r2SCAN+rVV10 run on Li3AlGa2O6 (Cm), V_O[0] (site 3 of 4), 36-atom cell, from the pure elements finished: E_f = 5.56 eV
sX-LDA run on RbBS2, thin (11-20)-oriented layer, about 8 Å thick, with Na for the outermost Rb finished: computed band gap = 3.51 eV
HSE06 run on AsSeCl, neutral Cl vacancy in a sheet, 36-atom cell (remark: doubtful) finished: electron affinity χ = 4.31 eV
r2SCAN run on SrRuIrSi2 (1 0 0) surface (I-4m2), 12.5 Å film finished: surface energy per unit area = 1.87 J m⁻²
r2SCAN run on V9W (0 1 0) surface (P21/m), 8.4 Å film finished: work function Φ = 4.88 eV
r2SCAN run on ZnSnPAs (I212121) finished: ΔE_f = -0.26 eV atom⁻¹
MACE-MPA-0 (machine-learned potential) run on LaPt4CuGa2 (R-3m) finished: incompressibility = 126 GPa
r2SCAN run on KNaZnSe2 (0 0 1) surface (C2/c), 10.8 Å film finished: surface energy per unit area = 0.28 J m⁻²
PBEsol run on HfNb2AlC2 (P63/mmc) finished: c33 = 329.6 GPa, c44 = 159.6 GPa, Poisson's ratio (Voigt–Reuss–Hill average) = 0.220
HSE06 run on NbIr7 (Fm-3m), Ni substituting for Ir (next to 12 Ir), 1 in 28 finished: density of states within about 0.4 eV of the Fermi energy = 0.539 states/eV per atom
B1WC run on Ag4Hg2Sn2SeS7 (P1) finished: computed band gap = 0.94 eV
AM05 run on Ca2RuPt3Si4 (P-4m2) finished: density of states within about 0.4 eV of the Fermi energy = 0.382 states/eV per atom